Calculated properties

Crystal & Space group & Case & Theory & Remark & Result \\
\hline
bare, unpassivated (1-102) surface of the α polymorph of Al2O3 & - & surface O atom (bonded to H and 3 Al; donating an H bond to S; 0.1 Å above the adsorbate-free surface's top heavy atom) beside reacted H2S (split into SH (on Al) and H (on O)), adsorption density 0.82 nm⁻² & r2SCAN ΔSCF on r2SCAN+rVV10 geometries & its lab check passed, but had no case like this; other products may be lower & EB(O 1s) (adsorbate-free surface E_vac = 0, calibrated to one experimental line) 537.47 eV; binding energy offset of the oxygen 1s photoemission peak from the substrate's own peak 1.46 eV; initial-state O 1s chemical shift referenced to the substrate signal 1.19 eV; O 1s XPS shift due to final-state effects, measured from the substrate's own peak 0.27 eV \\
gas-phase ligand exchange Ti(N(CH3)2)2Cl2 + Zn(C2H5)2 → Ti(N(CH3)2)2(C2H5)Cl + Zn(C2H5)Cl & - & - & PW6B95-D3(BJ) on a saddle from the learned potential OrbMol-v2 & not checked against measurements; DFT didn't confirm this saddle & electronic energy of the singlet transition state relative to the separated reactants -24.6 kJ mol⁻¹ \\
AlSb (F-43m) with C replacing 1.56% of the Sb atoms (2.7×10²⁰ cm⁻³) & - & non-SOC calculation, ordered array of charge-neutral dopants, undoped r2SCAN+rVV10 cell parameters & TASK on r2SCAN geometries & not checked against measurements & impurity scattering potential for holes (rms matrix element times cell volume) at q = 0.44 Å⁻¹ and 0.16 eV from the valence band edge 12 eV Å³ \\
TiN(100) surface with one Ti atom 2.2 Å below it replaced by Zr & - & - & BEEF-vdW on rescaled rev-vdW-DF2 geometries & the same calculation in rev-vdW-DF2 missed its lab check on pure metals & substitutional formation energy E_form (Zr supplied by solid zirconium, Ti removed to solid titanium) 0.67 eV; segregation energy E_seg with respect to the same type of site at a depth of 4.2 Å (negative if this site is favoured) 0.20 eV \\
adsorbate-free RuO2(110) & - & ordered monolayer of the carboxylic acid C5H10O2 (R-COOH → RCOO* + H*, R = butyl, H* on a surface anion), 2.55 molecules per square nanometre, with 1 in the computational cell & rev-vdW-DF2 & this kind of calculation missed its lab check; r2SCAN+rVV10's magnetism here may be an artefact; such tilts were far too large; without spin, though the layer may be magnetic & angle between the chain axis and the surface normal 88 deg \\
m-HfO2 & - & Y dopant on a Hf site adjacent to a S dopant on an O site, charge 0, spin 1/2, on the O site with 3 Hf at a mean 2.08 Å, about C1 symmetry, nucleus: O with 3 Hf at 2.06 to 2.24 Å and 1 S at 2.35 Å, 2.35 Å from the atom with the most spin & r2SCAN on HSE06 geometries & this charge is never the stable one; in a test radical the isotropic part was over 25% off the all-electron value & ¹⁷O Fermi contact term -65.0 MHz; ¹⁷O anisotropic HFCC A_aniso (A∥ = A_iso + 2A_aniso) -45.6 MHz \\
third transition state in the aqueous oxidation of the Si-Si bond of Si(SiH3)(OH)2-SiH3 (a cluster model of silicon) by H2O2 & - & 2 further explicit waters, etchant at 1 mol/L, multistep oxidation; at this point: Si-O forms, Si-Si breaks, O-O breaks and H transfer & B3LYP-D4/C-PCM & - & interatomic distance r(Si-Si) for the bond to the departing group 2.464 Å; imaginary frequency magnitude 401 cm-1 \\
bare β-Si3N4(0001) & - & etch step Br2(g) → Br (on 1 N and 1 Si) + Br (on 1 Si) (Br2 breaking its Br-Br bond), 1.50 nm² cell & HSE06-D3(BJ)//r2SCAN+rVV10 & not checked against measurements; the surface is metastable, as it has a lower form & initial-state adsorption energy Ead (negative for binding) -1.47 eV; energy of reaction (infinitely separated reactants to product) -1.82 eV; E_product,min − E_reactants for the same dissociation, product bonding not necessarily as written -2.43 eV \\
AlAs(110) surface without adsorbates & - & neutral Te atom on As's site, lateral cell area of 1.36 nm² & RPBE//r2SCAN+rVV10 & r2SCAN+rVV10 missed its lab check & segregation energy, 6th atomic layer → first (top) atomic layer (negative = favourable) -0.95 eV; E_seg (layer 6 → layer 2), negative if favorable -0.38 eV; E(layer 3) − E(layer 6) -0.42 eV; energy change on moving the atom from the sixth to the fourth layer -0.25 eV \\
diamond-cubic Ge & - & monovacancy adjacent to substitutional Sb, lowest-energy configuration for each charge state & HSE06 hybrid DFT & - & ΔE^f (q = 0, hydrostatic, ΔV/V0 = -1.5%) -74 meV; ΔE^f (q = 0, hydrostatic, ΔV/V0 = +1.5%) 54 meV; ΔEf at -2% biaxial strain in the (001) plane, lowest-energy defect orientation, q = 0 -402 meV; ΔEf at +2% biaxial strain in the (001) plane, lowest-energy defect orientation, q = 0 -45 meV; formation energy at -1% strain under [110] uniaxial stress relative to the unstrained crystal, charge state 0, energetically most favourable orientation -151 meV; formation energy at +1% strain under [110] uniaxial stress relative to the unstrained crystal, charge state 0, energetically most favourable orientation -18 meV \\
P/Ni(100) (single adatom) & - & - & RPBE & - & shortest interatomic distance to Ni at the equilibrium adsorption site (lowest in energy) 2.19 Å; Δz from the clean surface's topmost atom, at the most stable binding site 1.28 Å; net Bader charge at the lowest-energy adsorption site -0.24 e; absolute Hirshfeld spin moment of the adatom at its most stable site 0.00 μ_B \\
gas-phase conversion of MoHCl4 to MoH2Cl3 via protonolysis by H2 with release of HCl & - & - & PBE0-D3(BJ)//ωB97X-D3(BJ) & the same calculation in ωB97M-V missed its lab check on activation energies; a lower saddle may exist & activation enthalpy at 298 K relative to the separated reactants on the doublet surface 84.6 kJ mol⁻¹ \\
gaseous Mg2(hmds)2(C7H12N3)2 (C7H12N3 has SMILES C1CN=C2[N-]CCCN2C1) & - & from the crystal with space group Pbca, 4 formula units per primitive cell, an ordered model of a disordered crystal & rev-vdW-DF2 & - & μ 0.00 D; mean Mg-N bond length 2.096 Å; mean bridged Mg···Mg interatomic distance 2.942 Å \\
pristine anatase TiO2(001) & - & etch step *TiCl3 + HCl(g) → *TiCl3-Cl + H (on 1 Cl) (HCl splitting its H-Cl bond; once the site has reacted with 3 HCl), A = 1.28 nm² per surface cell & ωB97M-V//r2SCAN+rVV10 & not checked against measurements; other bonds change too; the product isn't quite the equation's; the surface is metastable, as it has a lower form & product energy with respect to the separated reactants -0.71 eV \\
wurtzite GaN & P63mc, hexagonal & Be dopant on a Ga site, charge 0, spin 1/2, about C3v symmetry, nucleus: Ga with 4 N at 1.95 Å, 2.98 Å from the atom with the most spin & PBEsol on HSE06 geometries & the isotropic part lacks core polarization & gallium-69 contact hyperfine constant -11.2 MHz; b(⁶⁹Ga) (axial hf term, A∥ = a + 2b) 0.38 MHz \\
amorphous Ga-Zn-O with Ga:Zn = 2:1 & - & O atom (bonded to 2 Ga and 2 Zn; 3.04 Å from the defect) at an O vacancy (charge 0; the missing O was bonded to 3 Ga; nearest metals Ga at 1.5 Å, Ga at 1.9 Å, Ga at 2.2 Å, Ga at 3.1 Å and Zn at 3.4 Å) & LAK on r2SCAN geometries & such values missed their lab check; a learned potential made the glass; includes a lasting rearrangement of the glass & ¹⁷O NMR quadrupolar coupling parameter C_Q 3.33 MHz \\